DFT results

Calculations on a Zn atom (bonded to 4 O; 3.08 Å from the defect) at an O vacancy holding one H (charge +1; as H on metal; the missing O was bonded to 2 Ga and 1 Zn; nearest metals Ga at 1.8 Å, Ga at 1.9 Å, Zn at 2.6 Å, Zn at 3.0 Å and Zn at 3.2 Å) in low-density a-InGaZnO₄ model with ρ = 5.24 g·cm⁻³ with DFT (r2SCAN) (remark: not checked against measurements; a learned potential made the glass; without the cell's charged background, about 0.2 eV higher per unit of positive charge; with the core hole its sign may differ) yield an initial-state Zn 1s core-level binding energy shift relative to the Zn average in the defect-free film of -0.18 eV and a Zn 1s binding energy shift in the initial-state approximation, relative to the same atom without the defect of 0.03 eV.